First-principles data

intermetallic Ti2CuAl3 (space group R-3m, rhombohedral) by PBEsol+DMFT -> largest persistent d-electron local moment in the paramagnet 0.381 Bohr magnetons, maximum equal-time d-shell moment 1.685 Bohr magnetons, quasiparticle mass enhancement 1.294
Cs2VI3F (space group Immm, orthorhombic), [010] axis strained uniaxially by +3% by PBEsol+DMFT -> largest persistent d-electron local moment in the paramagnet 2.994 Bohr magnetons, maximum equal-time d-shell moment 3.039 Bohr magnetons
TiTe (space group I41md), on the lattice of HfTe by PBEsol+DMFT -> largest persistent d-electron local moment in the paramagnet 0.250 Bohr magnetons, maximum equal-time d-shell moment 1.746 Bohr magnetons, quasiparticle mass enhancement 1.338
W2CrSe4Te2 (space group P3m1, trigonal) by PBEsol+DMFT (remark: not the ground state) -> largest persistent d-electron local moment in the paramagnet 0.252 Bohr magnetons, maximum equal-time d-shell moment 2.128 Bohr magnetons
niobium platinum sulfide (NbPt2S6) (space group C2/m, monoclinic) by PBEsol+DMFT -> largest persistent d-electron local moment in the paramagnet 0.450 Bohr magnetons, maximum equal-time d-shell moment 1.686 Bohr magnetons, quasiparticle mass enhancement 1.269
intermetallic WMoRu5Ag (space group Amm2, orthorhombic) by PBEsol+DMFT -> largest persistent d-electron local moment in the paramagnet 0.116 Bohr magnetons, maximum equal-time d-shell moment 1.786 Bohr magnetons, quasiparticle mass enhancement 1.169
lanthanum titanium phosphide (LaTiP2) (space group R-3m, rhombohedral) by PBEsol+DMFT -> largest persistent d-electron local moment in the paramagnet 0.175 Bohr magnetons, maximum equal-time d-shell moment 1.552 Bohr magnetons, quasiparticle mass enhancement 1.155
Zr3RuPd2Al3 (space group P-62m) by PBEsol+DMFT -> largest persistent d-electron local moment in the paramagnet 0.053 Bohr magnetons, maximum equal-time d-shell moment 1.455 Bohr magnetons, quasiparticle mass enhancement 1.016
NiSbSe (space group Pmn21, orthorhombic) by PBEsol+DMFT -> largest persistent d-electron local moment in the paramagnet 0.120 Bohr magnetons, maximum equal-time d-shell moment 1.017 Bohr magnetons, quasiparticle mass enhancement 1.261
hexagonal Mn3Ge (space group P63/mmc), -2.25% uniaxial strain along [0001] by PBEsol+DMFT -> largest persistent d-electron local moment in the paramagnet 3.008 Bohr magnetons, maximum equal-time d-shell moment 3.316 Bohr magnetons
intermetallic MoZn3Ga3 (space group R-3m, rhombohedral) by PBEsol+DMFT -> largest persistent d-electron local moment in the paramagnet 0.122 Bohr magnetons, maximum equal-time d-shell moment 1.731 Bohr magnetons, quasiparticle mass enhancement 1.059
intermetallic Ti2NbPt (space group Fm-3m, cubic) by PBEsol+DMFT -> largest persistent d-electron local moment in the paramagnet 0.263 Bohr magnetons, maximum equal-time d-shell moment 1.760 Bohr magnetons, quasiparticle mass enhancement 1.161
CaRh2TlGe (space group I4mm), at 5 GPa by PBEsol+DMFT -> largest persistent d-electron local moment in the paramagnet 0.025 Bohr magnetons, maximum equal-time d-shell moment 1.145 Bohr magnetons, quasiparticle mass enhancement 1.062
sodium manganese tin sulfide (Na2MnSnS4) (space group I-4, tetragonal), biaxial ε_∥ = +3%, (001) plane by PBEsol+DMFT -> largest persistent d-electron local moment in the paramagnet 4.773 Bohr magnetons, maximum equal-time d-shell moment 4.798 Bohr magnetons
Fe2CrCSn (space group P4/mmm), -3% uniaxial strain along [001] by PBEsol+DMFT -> largest persistent d-electron local moment in the paramagnet 1.179 Bohr magnetons, maximum equal-time d-shell moment 2.206 Bohr magnetons, quasiparticle mass enhancement 2.874
intermetallic LaNi2Ga (space group R-3m, rhombohedral) by PBEsol+DMFT -> largest persistent d-electron local moment in the paramagnet 0.064 Bohr magnetons, maximum equal-time d-shell moment 1.000 Bohr magnetons, quasiparticle mass enhancement 1.208
intermetallic VW (space group Fd-3m, cubic), biaxial ε_∥ = -0.75%, (111) plane by PBEsol+DMFT -> largest persistent d-electron local moment in the paramagnet 0.194 Bohr magnetons, maximum equal-time d-shell moment 1.848 Bohr magnetons, quasiparticle mass enhancement 1.197
Hf3NbCN3 (space group Amm2, orthorhombic) by PBEsol+DMFT -> largest persistent d-electron local moment in the paramagnet 0.123 Bohr magnetons, maximum equal-time d-shell moment 1.630 Bohr magnetons, quasiparticle mass enhancement 1.070
intermetallic FePb (space group Cmmm, orthorhombic) by PBEsol+DMFT -> largest persistent d-electron local moment in the paramagnet 2.105 Bohr magnetons, maximum equal-time d-shell moment 2.483 Bohr magnetons
titanium tin platinum selenide (TiSnPtSe6) (space group Cm, monoclinic) by PBEsol+DMFT -> largest persistent d-electron local moment in the paramagnet 0.056 Bohr magnetons, maximum equal-time d-shell moment 1.470 Bohr magnetons
intermetallic V5Mo (space group C2/m, monoclinic) by PBEsol+DMFT -> largest persistent d-electron local moment in the paramagnet 0.309 Bohr magnetons, maximum equal-time d-shell moment 1.912 Bohr magnetons, quasiparticle mass enhancement 1.319
cesium vanadium sulfide (CsVS3) (space group C2221, orthorhombic) by PBEsol+DMFT -> largest persistent d-electron local moment in the paramagnet 0.093 Bohr magnetons, maximum equal-time d-shell moment 1.727 Bohr magnetons
intermetallic VRuIrGa (space group F-43m, cubic), at 1.5 GPa by PBEsol+DMFT -> largest persistent d-electron local moment in the paramagnet 0.827 Bohr magnetons, maximum equal-time d-shell moment 1.938 Bohr magnetons, quasiparticle mass enhancement 1.713
Mn2InC2 (space group Cmmm) by PBEsol+DMFT (remark: not the ground state) -> largest persistent d-electron local moment in the paramagnet 2.646 Bohr magnetons, maximum equal-time d-shell moment 3.080 Bohr magnetons
intermetallic Cr4Ga (space group I4/m, tetragonal) by PBEsol+DMFT -> largest persistent d-electron local moment in the paramagnet 0.177 Bohr magnetons, maximum equal-time d-shell moment 1.957 Bohr magnetons, quasiparticle mass enhancement 1.293
L12 CrPd3 (space group Pm-3m, cubic) by PBEsol+DMFT (remark: not the ground state) -> largest persistent d-electron local moment in the paramagnet 4.283 Bohr magnetons, maximum equal-time d-shell moment 4.379 Bohr magnetons
intermetallic Au3Rh (space group Pm-3m, cubic) by PBEsol+DMFT -> largest persistent d-electron local moment in the paramagnet 0.235 Bohr magnetons, maximum equal-time d-shell moment 1.197 Bohr magnetons, quasiparticle mass enhancement 1.273
intermetallic NiSc (space group Pm-3m, cubic) by PBEsol+DMFT -> largest persistent d-electron local moment in the paramagnet 0.073 Bohr magnetons, maximum equal-time d-shell moment 1.007 Bohr magnetons, quasiparticle mass enhancement 1.160
intermetallic ScPtNiGa (space group P-6m2, hexagonal) by PBEsol+DMFT -> largest persistent d-electron local moment in the paramagnet 0.043 Bohr magnetons, maximum equal-time d-shell moment 0.995 Bohr magnetons, quasiparticle mass enhancement 1.084
WNi3 (space group I4/mmm) by PBEsol+DMFT -> largest persistent d-electron local moment in the paramagnet 0.055 Bohr magnetons, maximum equal-time d-shell moment 1.051 Bohr magnetons, quasiparticle mass enhancement 1.171
intermetallic RhAu (space group Fddd, orthorhombic) by PBEsol+DMFT -> largest persistent d-electron local moment in the paramagnet 0.336 Bohr magnetons, maximum equal-time d-shell moment 1.282 Bohr magnetons, quasiparticle mass enhancement 1.366
tau-MnAl (space group P4/mmm, tetragonal) by PBEsol+DMFT -> largest persistent d-electron local moment in the paramagnet 2.494 Bohr magnetons, maximum equal-time d-shell moment 2.919 Bohr magnetons